- Ti3Cu4 deposited on zinc sulfide (001): r2SCAN interface energy -0.79 J/m²